| Compound | Case | Theory | Remark | O 1s binding energy shift in the initial-state approximation, relative to the O mean in the pristine film [eV] | O 1s BE shift (initial state only, same atom, defective minus pristine) [eV] |
|---|---|---|---|---|---|
| amorphous InGaZnO<sub>4</sub> | O atom (bonded to 2 Ga and 1 Zn; 3.13 Å from the defect) at an O vacancy holding one H (charge +1; as H on metal; the missing O was bonded to 1 Ga and 2 Zn; nearest metals Zn at 1.8 Å, Zn at 2.6 Å, Ga at 3.5 Å, Zn at 3.6 Å and Zn at 3.6 Å) | r2SCAN | not checked against measurements; a learned potential made the glass; includes a lasting rearrangement of the glass; without the cell's charged background, about 0.2 eV higher per unit of positive charge; with the core hole its sign may differ | -0.10 | -0.47 |